We ran r2SCAN+rVV10 on Cs$_{2}$AgCaCl$_{6}$ (space group P4/mmm, no. 123) and found that its volume per atom is 29 A^3/atom. We ran DFT (r2SCAN) on MgVO(AsO$_{4}$) (space group P2$_{1}$2$_{1}$2$_{1}$, no. 19) and found that its number of electrons in occupied 3d states per V atom is 3.2, its DOS-weighted average of E − E$_{VBM}$ over occupied V 3d states is -2.50 eV, its number of electrons in occupied 4s states per As atom is 0.5, its DOS-weighted average of E − E$_{VBM}$ over occupied As 4s states is -11.41 eV, its number of electrons in occupied 4p states per As atom is 1.2 and its DOS-weighted average of E − E$_{VBM}$ over occupied As 4p states is -7.79 eV. When Np(BH$_{4}$)$_{3}$ (space group Fm$\bar{3}$c, no. 226) is calculated with DFT (r2SCAN), the volume per atom is 11 A^3/atom. When YSc$_{5}$Au$_{6}$ (space group Immm, no. 71) is calculated with DFT (r2SCAN), the reflectivity for light of wavelength 450 nm is 28 %, the reflectivity for light of wavelength 550 nm is 33 %, the reflectivity for light of wavelength 633 nm is 50 % and the reflectivity for light of wavelength 650 nm is 52 %. When Hf$_{6}$ZnAs$_{2}$ (space group P$\bar{6}$2m, no. 189) is calculated with DFT (r2SCAN), the computed band gap E$_{g}$ is 0.0 eV. We ran DFT (r2SCAN) on Hf2RhAl3 (space group R-3m) and found that its number of electrons in occupied 5d states per Hf atom is 3.0, its centre of gravity of the occupied Hf 5d states with respect to the Fermi energy is -1.92 eV, its number of electrons in occupied 4d states per Rh atom is 8.4, its centre of gravity of the occupied Rh 4d states with respect to the Fermi energy is -3.03 eV, its number of electrons in occupied 3p states per Al atom is 2.3 and its centre of gravity of the occupied Al 3p states with respect to the Fermi energy is -3.49 eV. We ran r2SCAN+rVV10 on C$_{34}$H$_{26}$Co$_{2}$N$_{8}$O$_{10}$ (space group P$\bar{1}$, no. 2) and found that its B/G is 2.70, its longitudinal sound velocity is 4.61 km/s, its transverse acoustic velocity is 2.29 km/s, its mean sound speed is 2.57 km/s, its Debye temperature (Θ$_{D}$) is 351 K and its minimal lattice thermal conductivity (k$_{min}$) is 1.1 W/m-K. When Ba$_{3}$Sr$_{5}$Ti$_{8}$O$_{24}$ (space group P4/mmm, no. 123) is calculated with DFT (r2SCAN), the crystal density is 5.49 g cm⁻³. We ran DFT (r2SCAN) on AgV$_{3}$O$_{8}$ (space group C2/m, no. 12) (remark: elastically unstable) and found that its single-crystal elastic constant C11 is 96.4 GPa, its single-crystal elastic constant C12 is 57.2 GPa, its single-crystal elastic constant C13 is 25.9 GPa, its single-crystal elastic constant C22 is 181 GPa, its single-crystal elastic constant C23 is 32.7 GPa and its single-crystal elastic constant C33 is 49.9 GPa. We ran DFT (r2SCAN) on WIr2Zn2 (space group Cmmm) and found that its average Bader charge of W is 1.07 e, its average Bader charge of Ir is -0.83 e and its average Bader charge of Zn is 0.30 e. When GeBrF (space group P21/m) is calculated with r2SCAN+rVV10, the E$_{form}$ is -1.4 eV/atom. We ran DFT (r2SCAN) on CrAu$_{8}$ (space group I4/mmm, no. 139) and found that its density of states at the Fermi level is 0.29 per eV per atom. We ran r2SCAN+rVV10 on C$_{11}$H$_{15}$BF$_{2}$ (space group P$\bar{1}$, no. 2) and found that its hole effective mass at 21 degrees from the crystallographic a direction is 0.84 m0 and its hole eff. mass (3° from [1$\bar{1}$1]) is 1.6 m0. We ran DFT (r2SCAN) on W$_{2}$Ir$_{5}$Pt (space group Amm2, no. 38) and found that its plasma frequency is 4.09 eV, its Fermi velocity v$_{F}$ (rms) is 3.97 ×10⁵ m/s, its interconnect figure of merit ρλ is 12.6 ×10⁻¹⁶ Ω m², its lowest free-carrier plasma energy is 3.83 eV, its ω$_{p}$,max is 4.35 eV and its ρλ product along the best axis is 11.7 ×10⁻¹⁶ Ω m². We ran hybrid DFT (HSE06) on C18H12ClCu2N4O2 (space group Ama2) and found that its largest unsigned sphere-projected magnetic moment among copper sites is 0.75 μ_B. When LaNiPdSnSb (space group P4/nmm) is calculated with DFT (r2SCAN), the number of electrons in occupied 5d states per La atom is 2.2, the centre of gravity of the occupied La 5d states with respect to the Fermi energy is -2.48 eV, the number of electrons in occupied 4f states per La atom is 0.2, the centre of gravity of the occupied La 4f states with respect to the Fermi energy is -1.76 eV, the number of electrons in occupied 3d states per Ni atom is 8.9 and the centre of gravity of the occupied Ni 3d states with respect to the Fermi energy is -1.98 eV.